Q: What does PBE+D2 give for Nb2O5 (niobium oxide) (P21/m) (remark: doubtful: it includes the strain energy of another functional's geometry)?
A: The formation energy from the elements is -2.6 eV/atom.
When Nb2O5 (phase not stated) is measured, the formation enthalpy is -1905 kJ/mol (298 K).